DFT results

θ-Al$_2$O$_3$, Mg$_{Al}$-F$_{O}$, charge -1, spin 1/2, on the O site with 3 Al at a mean 1.83 Å and the Al site with 6 O at a mean 1.93 Å, about C1 symmetry, nucleus: O with 3 Al at 1.77 to 1.80 Å, 1.77 Å from the atom with the most spin | r2SCAN on HSE06 geometries (remark: this charge is never the stable one) | ¹⁷O nuclear quadrupole coupling e²Qq/h: 2.81 MHz | Voronoi spin population of the atom: 0.089 electrons
bixbyite Y$_2$O$_3$, Si$_{Y}$-N$_{O}$, charge -1, spin 1/2, on the Y site with 6 O at a mean 2.28 Å, about C1 symmetry, nucleus: O with 4 Y at 2.22 to 2.38 Å, 2.38 Å from the atom with the most spin | r2SCAN on HSE06 geometries (remark: this charge is never the stable one) | ¹⁷O nuclear quadrupole coupling e²Qq/h: -1.03 MHz | Voronoi spin population of the atom: 0.060 electrons
monoclinic ZrO$_2$, Pb$_{Zr}$ center, charge -1, spin 1/2, about C1 symmetry, nucleus: O with 2 Zr at 2.03 to 2.06 Å and 1 Pb at 2.30 Å, 2.3 Å from the atom with the most spin | DD-PBE0 on HSE06 geometries (remark: this charge is never the stable one; the sign means little, as η is near 1) | ¹⁷O nuclear quadrupole coupling e²Qq/h: 1.05 MHz
m-HfO$_2$, In$_{Hf}$-Al$_{Hf}$, charge -1, spin 1/2, about C1 symmetry, nucleus: O with 3 Hf at 2.10 to 2.14 Å and 1 O at 2.15 Å, 2.15 Å from the atom with the most spin | r2SCAN on HSE06 geometries (remark: this charge is never the stable one) | ¹⁷O nuclear quadrupole coupling e²Qq/h: -4.85 MHz | Voronoi spin population of the atom: 0.374 electrons